DFT results

r2SCAN on HSE06 geometries run on alpha-Al2O3 in R-3c, Hf on Al's site next to a vacancy of Al, charge +1, spin 3/2, about C1 symmetry, nucleus: O with 3 Al at 1.89 to 1.95 Å, 3.23 Å from the atom with the most spin (remark: the ground state is unsure; in a test radical the isotropic part was over 25% off the all-electron value) finished: ¹⁷O isotropic hyperfine coupling constant = -31.6 MHz, axial component of the ¹⁷O hyperfine tensor, (A∥ − A_iso)/2 = -37.9 MHz
PBEsol on HSE06 geometries run on ferroelectric orthorhombic HfO2, Si_Hf-Ta_Hf associate, charge -2, spin 1/2, about C1 symmetry, nucleus: O with 1 Ta at 1.99 Å and 2 Hf at 2.05 to 2.15 Å, 1.99 Å from the atom with the most spin (remark: the electron may be partly the host's own) finished: ¹⁷O isotropic hyperfine coupling constant = 2.78 MHz, axial component of the ¹⁷O hyperfine tensor, (A∥ − A_iso)/2 = -2.48 MHz, electric quadrupole interaction constant eQV_zz/h of O-17 = 1.52 MHz, Voronoi spin population of the atom = 0.032 electrons
r2SCAN on HSE06 geometries run on monoclinic ZrO2 in #14, Hf_Zr-Mg_Zr associate, charge -1, spin 1/2, about C1 symmetry, nucleus: O with 2 Zr at 1.99 to 2.02 Å and 1 Mg at 2.14 Å, 2.77 Å from the atom with the most spin (remark: this charge is never the stable one; in a test radical the isotropic part was over 25% off the all-electron value) finished: ¹⁷O isotropic hyperfine coupling constant = -6.32 MHz, axial component of the ¹⁷O hyperfine tensor, (A∥ − A_iso)/2 = -6.70 MHz
DD-PBE0 on HSE06 geometries run on MgO, N_O-Ti_Mg associate, charge +2, spin 1/2, about C2v symmetry, nucleus: O with 6 Mg at 2.05 to 2.11 Å, 3.05 Å from the atom with the most spin, mean of 4 alike finished: ¹⁷O isotropic hyperfine coupling constant = -0.32 MHz, axial component of the ¹⁷O hyperfine tensor, (A∥ − A_iso)/2 = -1.25 MHz, electric quadrupole interaction constant eQV_zz/h of O-17 = 0.17 MHz, Voronoi spin population of the atom = 0.005 electrons
r2SCAN on HSE06 geometries run on beta-Ga2O3 in C2/m, Zr on Ga's site next to interstitial O, charge 0, spin 1/2, on the Ga site with 6 O at a mean 2.00 Å, about C1 symmetry, nucleus: O with 3 Ga at 1.84 to 1.94 Å, 2.19 Å from the atom with the most spin (remark: this charge is never the stable one; in a test radical the isotropic part was over 25% off the all-electron value) finished: ¹⁷O isotropic hyperfine coupling constant = -50.3 MHz, axial component of the ¹⁷O hyperfine tensor, (A∥ − A_iso)/2 = -25.4 MHz
HSE06 run on ZrHfO4 in #7, Al_Hf-Sc_Hf associate, polar orthorhombic phase, Hf and Zr in alternate (001) planes, charge -1, spin 1/2, about C1 symmetry, nucleus: O with 1 Sc at 2.04 Å, 1 Zr at 2.11 Å and 1 Hf at 2.16 Å, 2.81 Å from the atom with the most spin (remark: this charge is never the stable one) finished: ¹⁷O isotropic hyperfine coupling constant = -7.94 MHz, axial component of the ¹⁷O hyperfine tensor, (A∥ − A_iso)/2 = -6.05 MHz, electric quadrupole interaction constant eQV_zz/h of O-17 = 1.46 MHz, η_EFG = 0.51, Voronoi spin population of the atom = 0.034 electrons, l = 0 projected spin population in the atom's PAW sphere = 0.001 electrons
PBEsol on HSE06 geometries run on alpha-quartz GeO2 in #152, F_O-Y_Ge associate, charge -1, spin 1/2, about C1 symmetry, nucleus: O with 2 Ge at 1.74 to 1.79 Å, 1.79 Å from the atom with the most spin (remark: this charge is never the stable one) finished: ¹⁷O isotropic hyperfine coupling constant = -85.7 MHz, axial component of the ¹⁷O hyperfine tensor, (A∥ − A_iso)/2 = -23.2 MHz, electric quadrupole interaction constant eQV_zz/h of O-17 = -6.54 MHz, Voronoi spin population of the atom = 0.148 electrons